DFT results

a Ga vacancy near the Al2SiO5/GaN(0001) interface (3.5 Å deep in GaN from interface 1, the Ga-polar (0001) face of GaN in contact with Al2SiO5, 4-fold N coordinated) was studied in HISS (remark: one site in one model; a metastable level in HSE06; the same calculation in HSE06 missed its lab check), where its transition level above valence band of GaN (0/-1) equals 2.03 eV and its transition level above valence band of GaN (-1/-2) equals 2.34 eV.
Within r2SCAN, an N vacancy with added F near the interface of pseudomorphic Al0.25Ga0.75N on GaN(0001) (1.6 Å into the Al0.25Ga0.75N from interface 2, the N face, (000-1), of GaN against Al0.25Ga0.75N) (remark: one site in one model; a metastable level in HSE06; the same calculation in HSE06 missed its lab check) is found to have a transition level above valence band of GaN (+2/+1) of 2.16 eV and a transition level above valence band of GaN (+1/0) of 1.77 eV.
an O vacancy with added F near the interface of SiO2 on the polar faces of GaN (amorphous SiO2 on GaN(0001) (Ga face), interface no. 1, 1.2 Å from the interface into the SiO2) was studied in r2SCAN (remark: one site in one model; one charge is only metastable; the same calculation in HSE06 missed its lab check), where its transition level above valence band of GaN (+1/0) equals 2.39 eV.
Within HISS, a nitrogen dangling bond with three Ga neighbours plus an added F atom, near the interface of Si3N4 grown on the polar faces of GaN (depth 1.1 Å in the GaN, N-polar (000-1) face against Si3N4, interface 2) (remark: one site in one model; a lower structure may be missing; the passivant doesn't stay bonded at the defect; the defect moves or rebonds away from this site; a nearby site is lower; a lower state of another sort isn't counted; its depth differs with its charge; the same calculation in HSE06 missed its lab check) is found to have a transition level above valence band of GaN (0/-1) of 1.14 eV.
interstitial O near the interface of HfO2 on GaN(0001) (4.4 Å into the amorphous HfO2 from interface 2, the N face, (000-1), of GaN against HfO2, bonded to 3 Hf + 1 O at charge 0, bonded to 4 Hf at charge -2) was studied in HSE06 (remark: one site in one model; a metastable level; includes a wider rearrangement of the stack; not converged with the cell's size; this method missed its lab check), where its transition level above valence band of GaN (0/-1) equals 1.40 eV, its transition level below conduction band of GaN (0/-1) equals 1.81 eV, its transition level above valence band of amorphous HfO2 (0/-1) equals 2.30 eV and its transition level below conduction band of amorphous HfO2 (0/-1) equals 3.26 eV.
Within TASK, V_Al near the Al0.5Ga0.5N/GaN(0001) interface, with the Al0.5Ga0.5N pseudomorphic (Ga-polar (0001) GaN/Al0.5Ga0.5N interface 1, 1.6 Å into the Al0.5Ga0.5N, site with 4 N bonds) (remark: one site in one model; one charge is only metastable; the defect moves or rebonds away from this site; the same calculation in HSE06 missed its lab check) is found to have a transition level above valence band of GaN (+4/+3) of -0.58 eV.
F on N's site with added H near the interface of Al2O3 on GaN(0001) (depth 0.4 Å in the GaN, Ga-polar (0001) face against Al2O3, interface 1) was studied in HSE06 (remark: one site in one model; includes a wider rearrangement of the stack; this method missed its lab check), where its transition level above valence band of GaN (+1/-1) equals 3.05 eV.